Computed values

compound	symmetry	system	measured	theory	remark	net magnetic moment μ [Bohr magnetons per atom]
TaTiV2O8	Cm	-3% biaxial strain in the (001) plane, other dimensions held	-	PBEsol0	-	0.25
Rb<sub>2</sub>Sc<sub>2</sub>Cr<sub>2</sub>O<sub>7</sub>	P-3m1	-	-	DFT-r2SCAN	-	0.46
FeNiCl<sub>4</sub>	Cmmm	-	-	DFT-PBEsol	-	0.39
FeNiB<sub>2</sub>	Amm2	-	-	DFT-PBE	-	0.33
Co2OSeI2	Pmm2	-	-	rev-vdW-DF2	-	0.29
VFeBr<sub>6</sub>	-	nanosheet	-	RPBE	-	0.38
Ca<sub>3</sub>Fe<sub>2</sub>O<sub>6</sub>	I4/mmm	-	-	DFT-r2SCAN	-	0.00
BiNiO<sub>2</sub>S	P4mm	-	-	HSEsol	-	0.20
FeYAsS	P4/nmm	AFM, alternating (100) planes	-	SCAN	-	0.00
NaCrO<sub>2</sub>	C2/m	-1.5% uniaxial strain parallel to [001]	-	DFT-PBE	-	0.00
MnCoAl<sub>2</sub>	P4/mmm	-	-	DFT-PBEsol	-	0.38
GdNi<sub>2</sub>B<sub>2</sub>	C2/c	-	-	PBE+U	-	1.44
Mn<sub>9</sub>CrV<sub>2</sub>O<sub>16</sub>	C2/m	-	-	DFT-r2SCAN	-	0.46
AuMnC<sub>2</sub>O<sub>6</sub>	R-3	under an applied pressure of 20 GPa	-	PW91	doubtful: the cell isn't fully relaxed	0.40
hcp Ni	P6<sub>3</sub>/mmc	-	Ni (Fm-3m): saturation moment per atom = 0.6 μB (bulk)	WC	-	0.63
ZrCr<sub>2</sub>N<sub>3</sub>	Immm	-	-	DFT-PBE	-	0.88